First-principles data

H adatom on Ru(10-15) with 1.2 1,3-cyclohexadiene molecules per nm² preadsorbed, 1.69 nm² cell, chd: 1,3-cyclohexadiene
functional: rev-vdW-DF2
remark: this method missed its lab check on clean surfaces
formation energy (against H2(g)): -0.63 eV

the product complex of the gas-phase ligand exchange MoO2I2 + Al(N(CH3)2)3 → MoO2(N(CH3)2)I + Al(N(CH3)2)2I, singlet
functional: ωB97X-D3(BJ)
Mo-I distance (bond that the reaction breaks): 4.23 Å
Mo-I Mayer bond order (bond that the reaction breaks): 0.00
Al-N distance (bond that the reaction breaks): 4.43 Å
Al-N Mayer bond order (bond that the reaction breaks): 0.00
Mo-N distance (bond that the reaction forms): 1.90 Å
Mo-N Mayer bond order (bond that the reaction forms): 1.16

clean NiAl(110) surface, surface Ni atom (bonded to 6 Al and 4 Ni, and to C of the adsorbate; level with the adsorbate-free surface's top heavy atom) beside adsorbed MgCp2 (with a ligand detached from its metal), adsorption density 1.08 nm⁻²
functional: PBEsol ΔSCF on r2SCAN+rVV10 geometries
remark: its lab check passed, but had no case like this; partly dissociated, with a bond stretched by over 18%
core-level Ni 2p3/2 binding energy (from the Fermi level, calibrated to one measured line): 852.73 eV
core-level Ni 2p3/2 binding-energy shift (relative to the substrate's own line): -0.14 eV

gallium zinc oxide (amorphous, 2 Ga per 1 Zn), O atom (bonded to 1 Ga and 2 Zn; 2.86 Å from the defect) at an O vacancy holding one H (charge +1; as H on metal; the missing O was bonded to 3 Ga; nearest metals Ga at 1.6 Å, Ga at 2.7 Å, Ga at 3.2 Å, Ga at 3.4 Å and Zn at 3.4 Å)
functional: DFT (r2SCAN)
remark: not checked against measurements; a learned potential made the glass; without the cell's charged background, about 0.2 eV higher per unit of positive charge; with the core hole its sign may differ
initial-state O 1s binding-energy shift (relative to its element's mean in the defect-free film): -0.28 eV
initial-state O 1s binding-energy shift (relative to the same atom without the defect): -0.02 eV

WSi2 (tungsten disilicide) in I4/mmm, #139, vacancy-assisted Sc migration, substitutional on the W site, paired with V_W
functional: optB86b-vdW on r2SCAN geometries
remark: not checked against measurements; may not be converged with the cell's size
solute-vacancy binding energy (positive if they attract): 0.12 eV

HfSiO4 in I41/amd, interstitial Pd
functional: DD-RSH-CAM
distance from the Pd atom to its nearest neighbour, Si (charge -4): 2.32 Å

TiN(100) slab, bare before N was replaced by 2 O at 8.4 per nm², recoil ejection of Ti from the surface, Ti sitting 0.61 Å below the top atom, 4-fold coordinated to substrate O, one run after a 15.6 eV kick straight out along the normal, lateral cell area 0.71 nm², 0 K
functional: r2SCAN molecular dynamics
gain in potential energy (at 64.12 fs): 10.29 eV
gain in potential energy (at 80.74 fs): 11.35 eV
gain in potential energy (at 97.58 fs): 11.56 eV
gain in potential energy (at 120.04 fs): 12.17 eV
gain in potential energy (at 142.49 fs): 12.65 eV
gain in potential energy (at 167.75 fs): 12.72 eV

wurtzite GaN in P63mc, Mg on Ga's site next to a vacancy of Ga, net spin 3 μB at charge -1 and 2 μB at charge -2
functional: DD-r2SCAN
remark: the spin is unsure; the pair isn't bound at some charges; such values missed their lab check
vertical emission energy if radiative (electron capture at charge -1): 1.12 eV
vertical photoionization energy (electron release from charge -2): 2.25 eV
vertical emission energy if radiative (hole capture at charge -2): 1.44 eV
vertical photoionization energy (hole release from charge -1): 2.57 eV

A-type lanthanum oxide, Mn_{i}, using elemental reference phases for the atomic chemical potentials
functional: hybrid DFT (HSE06)
remark: a lower state may be missing; a hybrid suits this metal reservoir poorly; not checked against measurements
formation energy with Fermi level in mid gap: 1.20 eV
most stable charge with Fermi level in mid gap: 2 e
formation energy with Fermi level at valence band top (charge +4): -7.02 eV
formation energy with Fermi level at valence band top (charge +3): -5.93 eV
formation energy with Fermi level at valence band top (charge +2): -4.03 eV
formation energy with Fermi level at valence band top (charge +1): 0.04 eV

ZrSiO4 in I41/amd, N on O's site next to Y on Zr's site, charge 0, spin 1, about Cs symmetry, nucleus: Zr with 7 O at 2.06 to 2.30 Å and 1 N at 2.26 Å, 2.26 Å from the atom with the most spin
functional: r2SCAN on HSE06 geometries
remark: the isotropic part is numerically unsure by about 3 MHz; the isotropic part lacks core polarization; in a test radical the isotropic part was over 25% off the all-electron value
isotropic ⁹¹Zr hyperfine coupling a: 10.4 MHz

InP (indium phosphide), Ta_{In}, μ_tot(q = +2) = 0 μB, μ_tot(q = +1) = 1 μB
functional: DFT (r2SCAN)
remark: such barriers missed their lab check, and real ones can be far lower
Marcus capture barrier (electron capture at charge +2): 0.50 eV
classical capture barrier from the configuration-coordinate curves (hole capture at charge +1): 0.15 eV
Marcus capture barrier (hole capture at charge +1): 0.15 eV

Rh(CH2CHCH2)3 adsorbed on Rh(211) with a precoverage of 7.9 NH nm⁻², lateral cell area: 1.78 nm²
functional: r2SCAN+rVV10//rev-vdW-DF2
remark: the same calculation in rev-vdW-DF2 missed its lab check on clean surfaces; an adsorbed state may be short-lived; it may split as it lands; the slab's lower magnetic state isn't used
change in adsorption energy from the clean surface (positive if weaker): 2.75 eV